Q: What does HSE06 give for monoclinic CaTi4O8 in C2/m?
A: The calculated direct band gap is 1.53 eV.

Q: What does r2SCAN+rVV10 give for cubic NaCaHgBi in F-43m?
A: The calculated direct band gap is 0.40 eV and the calculated SOC-corrected band gap is 0.07 eV.

Q: What does r2SCAN+rVV10 give for monoclinic K(H2SeO3)(HSeO3) in P21/c?
A: The calculated direct band gap is 4.91 eV.
Experimentally, K(H2SeO3)(HSeO3) (Pbcn) has an optical gap of 4.9 eV (single crystal, 298 K, approximate value, optical absorption edge).

Q: What does HSE06 give for triclinic Ag2PbZrCl8 in P-1?
A: The calculated direct band gap is 3.16 eV, the calculated SOC-corrected band gap is 3.02 eV and the calculated minimum vertical band gap in the presence of SOC is 3.02 eV.

Q: What does HSE06 give for hexagonal GdScH2Cl4 in P-6m2?
A: The calculated direct band gap is 4.21 eV.

Q: What does HSE06 give for monoclinic TiSe2O5 in C2/c?
A: The calculated direct band gap is 2.89 eV and the calculated SOC-corrected band gap is 2.79 eV.

Q: What does HSE06 give for triclinic Ba2Fe(BO3)2 in P-1?
A: The calculated direct band gap is 4.18 eV.

Q: What does HSE06 give for rhombohedral CsAsP2O8 in R-3?
A: The calculated direct band gap is 5.62 eV and the calculated SOC-corrected band gap is 5.48 eV.

Q: What does r2SCAN+U give for trigonal Ba2Mn2F11 in P32?
A: The calculated direct band gap is 1.43 eV.

Q: What does HSE06 give for triclinic C20H14CuO10 in P-1?
A: The calculated direct band gap is 3.45 eV.

Task: estimate the HSE06 result for rhombohedral Sr6Mn5O15 in R32.
Answer: calculated direct band gap 2.62 eV

Q: What does HSE06 give for rhombohedral LiAuI2 in R-3m?
A: The calculated direct band gap is 3.48 eV, the calculated SOC-corrected band gap is 2.82 eV and the calculated minimum vertical band gap in the presence of SOC is 3.10 eV.

Q: What does r2SCAN+U give for triclinic Fe7Ti5O18 in P1?
A: The calculated direct band gap is 0.94 eV.

Q: What does GW (G₀W₀@r2SCAN) give for orthorhombic CaSc2S4 in Pnma?
A: The calculated direct band gap is 2.82 eV, the Z(VBM) is 0.76 and the QP renormalization factor Z_CBM is 0.76.

Task: estimate the HSE06 result for Tl2PbTcCl8 in P-1.
Answer: calculated direct band gap 2.32 eV

Task: estimate the HSE06 result for CeAg2ZnF8 in P-1.
Answer: calculated direct band gap 1.90 eV, calculated SOC-corrected band gap 1.74 eV and calculated minimum vertical band gap in the presence of SOC 1.74 eV